Calculations on SiH2I2* → SiHI2* + H* on a CoSi(100) slab (Co/Si-terminated) with a preadsorbed EtCp coverage of 1.9 nm⁻² (surface cell area 1.56 nm²) with harmonic transition-state theory on r2SCAN+rVV10//rev-vdW-DF2 (remark: the same calculation in rev-vdW-DF2 missed its lab check on clean surfaces' barriers; the slab's lower magnetic state isn't used) yield a log₁₀(k_−1/s⁻¹), reverse step, per site with θ = 1 for each reacting adsorbate, T = 300 °C of 10.9 and a log10 of the reactive sticking probability at 300 °C, assuming no blocking by the layer of 0.0.

With HSE06 ΔSCF on r2SCAN+rVV10 geometries, we obtain for a C atom (in CH3; bonded to 3 H, and to Mg of the surface) of the adsorbed product of the step AlMe3 → AlMe2* + Me* on MgO(100) (clean surface) (surface coverage 0.71 nm⁻²) (remark: its lab check passed, but had no case like this; the product may have lower forms) an EB(C 1s) (adsorbate-free surface E_vac = 0, calibrated to one experimental line) of 285.84 eV.

With optB88-vdW//rev-vdW-DF2, we obtain for adsorbed CH3OH on Mo(321) with preadsorbed N(CH3)2 at 3.6 per nm² (surface cell area 1.11 nm²) (remark: the same calculation in rev-vdW-DF2 missed its lab check on clean surfaces) an Ead (negative = bound) of -0.43 eV and an adsorption energy relative to that on the clean surface (positive = destabilized) of 0.62 eV.

With r2SCAN+rVV10, we obtain for the reaction Al-O + H2 → Al-H + H-O of one molecule with one Al-O bond in Al3O3N glass (at one 1.74 Å bond picked for a low transition state, with the attacked Al bonded to 3 O and 1 N, and the leaving O to 3 Al at angles of 117° and 126° to the bond, in the product) (remark: a learned potential made the glass; other bonds change too; the attacked bond doesn't fully break) a r(Al_attacked–O_leaving) of 1.86 Å, an Al(attacked)–H(attacking, from the molecule) distance of 1.78 Å, an attacking hydrogen–transferred hydrogen separation of 1.87 Å and a distance between the leaving O and the transferred H of 0.98 Å.

Calculations on an O interstitial neighboring a S substitutional on O in alpha-quartz O2Si (charge -1, spin 1/2, about C1 symmetry, nucleus: O with 2 Si at 1.62 Å, 2.77 Å from the atom with the most spin) with HSE06 hybrid DFT (remark: this charge is never the stable one) yield a Fermi contact hyperfine coupling a_iso of ¹⁷O of -8.60 MHz, a ¹⁷O anisotropic HFCC A_aniso (A∥ = A_iso + 2A_aniso) of -2.95 MHz, a ¹⁷O quadrupole coupling constant of -5.89 MHz, an asymmetry parameter of the electric-field-gradient (EFG) tensor of 0.23, a net unpaired spin inside the atomic Voronoi polyhedron of 0.022 electrons and a PAW-sphere s spin population of the atom of 0.001 electrons.

With transition-state theory on ωB97M(2)//PBE0-D3(BJ), we obtain for the gas-phase reaction Zr(OtBu)4 + H2S → Zr(OtBu)3(SH) + tBuOH (remark: not checked against measurements; the saddle lies below the separated products; the barrier from the reactants' complex may be much higher) a lg(k′/s⁻¹) at 200 °C and 100 Pa coreactant partial pressure, pseudo-first-order of -0.9, a lg(k′/s⁻¹) at 300 °C and 100 Pa coreactant partial pressure, pseudo-first-order of -0.7 and a lg(k′/s⁻¹) at 400 °C and 100 Pa coreactant partial pressure, pseudo-first-order of -0.5.

With r2SCAN on HSE06 geometries, we obtain for the vacancy neighboring a substitutional Mg atom in C in Fd-3m (charge -2, spin 1, about D3d symmetry, nucleus: Mg with 6 C at 2.06 to 2.07 Å, part of the defect, 2.06 Å from the atom with the most spin) a ²⁵Mg quadrupolar coupling constant CQ of -10.2 MHz and a net unpaired spin inside the atomic Voronoi polyhedron of 0.054 electrons.

Calculations on a Lu substitutional on Hf neighboring an In substitutional on Hf in monoclinic HfO2 (net spin moment: 1 μB for charge -1, 0 μB for charge -2, metastable defect configuration for charge -2) with r2SCAN meta-GGA (remark: one charge is never the lowest (negative U); the pair isn't bound at some charges) yield a ΔQ in the one-dimensional configuration coordinate diagram (-1/-2) of 2.12 amu^½ Å and a ΔR_max between charge states -1 and -2 of 0.11 Å.

Calculations on a Ga atom (bonded to 5 O at 1.85 to 1.98 Å) in amorphous In-Ga-Zn oxide (In:Ga:Zn = 2:1:1) (defect-free, quenched sample 8) with HSE06 on r2SCAN geometries (remark: such values missed their lab check; a learned potential made the glass) yield a ⁷¹Ga quadrupole coupling C_Q (eQV_zz/h) of 9.3 MHz.

Calculations on the gas-phase protolysis WH(O)F3 + H2 → WH2(O)F2 + HF with transition-state theory with Eckart tunneling on ωB97M-V//ωB97X-D3(BJ) (ωB97X-V for some structures) (remark: this method missed its lab check on rates) yield a log10 k_HPL at 100 °C (k in cm³/molecule/s) of -33.5, a log10 k_HPL at 200 °C (k in cm³/molecule/s) of -29.0, a log10 k_HPL at 300 °C (k in cm³/molecule/s) of -26.0 and a log10 k_HPL at 400 °C (k in cm³/molecule/s) of -23.9.

With optB88-vdW//rev-vdW-DF2, we obtain for Ru(Me-amd)2(CO)2 adsorbed on Ru(0001) precovered with 13.2 Al per nm² (1.59 nm² cell, Me-amd: N,N'-dimethylacetamidinate) (remark: the same calculation in rev-vdW-DF2 missed its lab check on clean surfaces; the search may have missed a lower arrangement of the layer; the clean surface was searched harder than the layer; it binds differently on the clean surface) an adsorption energy relative to that on the clean surface (positive = destabilized) of 2.59 eV.

Calculations on a Ga atom (bonded to 4 O; 3.93 Å from the defect) at an O vacancy holding two H (charge +2; as one H on metal and a hydroxyl; the missing O was bonded to 1 In and 2 Ga; nearest metals Ga at 1.8 Å, Ga at 2.0 Å, In at 2.6 Å, In at 3.3 Å and In at 3.3 Å) in non-crystalline In-Ga oxide of metal composition In:Ga = 2:1 with LAK on r2SCAN geometries (remark: such values missed their lab check; a learned potential made the glass; includes a lasting rearrangement of the glass) yield a ⁷¹Ga quadrupole coupling C_Q (eQV_zz/h) of 27.6 MHz.

Calculations on CH2CCHNH on θ-CuAl2(101), Al/Cu termination with rev-vdW-DF2 yield a N-H bond length of the adsorbed species of 1.02 Å.

With HSE06 on r2SCAN geometries, we obtain for an In atom (neighbours O at 2.01, 2.04, 2.05, 2.23 and 2.43 Å; nearest metal Ga at 3.28 Å; 2.23 Å from the defect) at an O vacancy (charge +2; the missing O was bonded to 3 In and 1 Ga; nearest metals In at 1.9 Å, In at 2.2 Å, Ga at 2.4 Å, In at 2.6 Å and In at 3.3 Å) in non-crystalline In-Ga oxide of metal composition In:Ga = 3:1 (remark: such values missed their lab check, which had only other elements; a learned potential made the glass) a ¹¹⁵In C_Q of 284 MHz and an EFG tensor asymmetry of 0.12.

Calculations on Sn in place of one N atom in the top plane of the TiN(100) surface (Sn relaxes off the site) with r2SCAN+rVV10 on rescaled rev-vdW-DF2 geometries (remark: the same calculation in rev-vdW-DF2 missed its lab check on pure metals) yield a substitution energy (Sn taken from solid α-Sn, N returned to gaseous NH3 minus 3/2 H2) of 1.79 eV and a segregation energy E_seg with respect to the same type of site at a depth of 4.3 Å (negative if this site is favoured) of -9.63 eV.

With DD-PBE0 on HSE06 geometries, we obtain for Mn on Zr's site in monoclinic ZrO2 in P21/c (charge -1, spin 2, about C1 symmetry, nucleus: Zr with 7 O at 2.05 to 2.28 Å, 3.13 Å from the atom with the most spin) (remark: hardly checked against measurements for such a metal; the isotropic part is numerically unsure by about 3 MHz; the isotropic part lacks core polarization) an a_iso(⁹¹Zr) of -3.15 MHz.

Calculations on the reaction Zr(HCOO)4* → Zr vacancy + Zr(HCOO)4(g) at a top Zr atom (originally bonded to 6 F) on β-ZrF4(-111) (1.80 nm² cell) with ωB97M-V//r2SCAN+rVV10 (remark: not checked against measurements; a state may be metastable) yield an etch product desorption energy of 3.32 eV.

With HSE06 hybrid DFT, we obtain for a substitutional Se atom neighboring a substitutional Pt atom in Si (spin magnetic moments of 1 and 2 μB in charge states +1 and 0, respectively) (remark: the spin is unsure; such values missed their lab check) an emission FWHM at 0 K for electron capture in charge state +1 of 0.11 eV and a FWHM at 0 K of the luminescence from hole capture by a centre of charge 0 of 0.12 eV.

With HSE06 hybrid DFT, we obtain for a C-on-Si antisite defect neighboring a B substitutional on Si in 3C-CSi in F-43m (charge-state-specific ground-state geometry) (remark: not checked against measurements) a (+/0) thermodynamic transition level above the valence band edge of 0.42 eV, a rate of change with pressure of ET − EV for the (+1/0) level of -5 meV/GPa and a pressure coefficient of the (+1/0) transition level relative to the conduction band, as depth below the CBM of 2 meV/GPa.

With PBE0-D3(BJ)/SMD//B3LYP-D4 with no outer waters, we obtain for the aqueous conversion of [Ce(C4H5NO4)(H2O)6]⁺ (tricapped trigonal prismatic, doublet, ligand bound by 1 amine N and 2 carboxyl O) to [Ce(C4H6NO4)(OH)(H2O)6]⁺ (square antiprismatic, doublet, ligand bound by 1 carboxyl O, protonated at amine N) (balanced by liquid water; ligand, in any protonation state: L-aspartate) (remark: not checked against measurements) a Gibbs energy change under standard-state conditions at 25 °C of 22.4 kJ mol⁻¹.

Calculations on the H interstitial near the amorphous HfO2/monolayer WSe2 interface (site 0.4 Å deep in the WSe2 monolayer from interface 2, bound to 1 O (charge +1) or to 2 Hf (charge -1)) with r2SCAN+rVV10 (remark: one site in one model; shallow levels aren't counted) yield a most stable charge state from VBM to CBM of ML WSe2 of 1 e.

With harmonic transition-state theory on rev-vdW-DF2, we obtain for the reaction TiCpCl3* → Ti(cyclo[CCHCHCHCH])Cl3* + H* on Al-terminated γ-TiAl(110) precovered with 6.6 H per nm² (surface cell area 1.37 nm²) (remark: this method missed its lab check on clean surfaces' barriers; the layer has a lower arrangement that the search missed; counts from the reactant's rearranged layer; the top may be too high, as its layer is in a higher form than the reactant's; may be too fast, as any rise to the separated fragments isn't counted) a log10 of the reactive sticking probability at 300 °C, assuming no blocking by the layer of -0.5.

Calculations on a Ni substitutional on Y in bixbyite O3Y2 (Y site surrounded by 6 O atoms averaging 2.28 Å away, m_tot(q = -1) = 2 μB, m_tot(q = -2) = 1 μB, q = -1 not in its ground-state configuration) with HISS (remark: such values missed their lab check) yield a vertical electron photoionization energy of the defect in charge state -2 of 2.96 eV.

With transition-state theory with Eckart tunneling on CCSD(T)//ωB97X-D3(BJ), we obtain for the ligand redistribution BHBr2(g) + SiH4(g) → BH2Br(g) + SiH3Br(g) (remark: not checked against measurements; its basis overbinds saddles with such heavy atoms, so the barrier is probably too low) a log10 k_HPL at 100 °C (k in cm³/molecule/s) of -24.6, a log10 k_HPL at 200 °C (k in cm³/molecule/s) of -22.2, a log10 k_HPL at 300 °C (k in cm³/molecule/s) of -20.6 and a log10 k_HPL at 400 °C (k in cm³/molecule/s) of -19.4.